Simulation summary

Al2SeS, point defect Bi_S in a sheet, site fraction 1/8 | r2SCAN (remark: doubtful) | ionization energy 5.70 eV
ThTe3 (P2_1/m), nanosheet, 2-layer slab | HSE06 | ionization energy 5.92 eV
Ga3PAsSb (P3m1), (11-20) surface, 4.1 Å film | WC | ionization energy 5.26 eV
cubic NiP2 (001) surface, slab thickness = 13.5 Å | r2SCAN | ionization energy 5.01 eV
O3-LiMoO2 (11-20) surface, slab thickness = 5.5 Å | PBEsol | ionization energy 3.14 eV
MgZnO2 (11-20) surface (P-6m2), slab thickness = 3.5 Å | LDA | ionization energy 4.93 eV
InGaAlAs3 (11-20) surface (P3m1), slab thickness = 6.2 Å | HSE06@PBE | ionization energy 5.46 eV
α-LiAlO2 (R-3m), (11-20) surface, 9.8 Å film | PBE0@PBE | ionization energy 7.49 eV